Simulation summary

Compound, Space group, System, Functional, Remark, Result
AlZnAgSc(110) surface, "F-43m, No. 216", 9.1 Å film, DFT-PBEsol, -, density of states N(E) averaged over approximately EF ± 0.2 eV 0.476 states/eV per atom
nickel monoaluminide(11-20) surface, "P3m1, No. 156", 5.4 Å film, DFT-PBEsol, -, density of states N(E) averaged over approximately EF ± 0.2 eV 0.847 states/eV per atom
EuHg3, P63/mmc, -, DFT-PBEsol, not the ground state; doubtful, density of states N(E) averaged over approximately EF ± 0.2 eV 1.016 states/eV per atom
BiSb2Te4, "R-3m, No. 166", -, HSE03, doubtful, density of states N(E) averaged over approximately EF ± 0.2 eV 0.453 states/eV per atom
MoZrN(100) surface, "P4/nmm, No. 129", 11.2 Å film, DFT-r2SCAN, -, density of states N(E) averaged over approximately EF ± 0.2 eV 0.581 states/eV per atom
AlCoLa(001) surface, "P2_1/c, No. 14", 10.1 Å film, DFT-PBEsol, -, density of states N(E) averaged over approximately EF ± 0.2 eV 0.705 states/eV per atom
AuMn2N(11-20) surface, "R-3m, No. 166", 5.7 Å film, DFT-HSE06, -, density of states N(E) averaged over approximately EF ± 0.2 eV 0.250 states/eV per atom; spin polarization ratio near the Fermi energy -21.82 %; maximum atom-resolved spin moment 3.530 μB
ZrScSi(100) surface, "P4/nmm, No. 129", 16.0 Å film, r2SCAN+rVV10, -, density of states N(E) averaged over approximately EF ± 0.2 eV 0.819 states/eV per atom
Au4Pd3(010) surface, "Immm, No. 71", 3.9 Å film, MS0, -, density of states N(E) averaged over approximately EF ± 0.2 eV 0.637 states/eV per atom
Ti3WNi2, P4/mmm, -, r2SCAN+rVV10, -, density of states N(E) averaged over approximately EF ± 0.2 eV 1.070 states/eV per atom
Fe2Ni7, P-31m, "(0001) surface, 18.1 Å film", r2SCAN+rVV10, -, density of states N(E) averaged over approximately EF ± 0.2 eV 0.844 states/eV per atom; spin polarization ratio near the Fermi energy -66.40 %; maximum atom-resolved spin moment 3.024 μB
Ga2Pd2PtRh(110) surface, "Pmc2_1, No. 26", 7.2 Å film, r2SCAN+SOC, -, density of states N(E) averaged over approximately EF ± 0.2 eV 0.555 states/eV per atom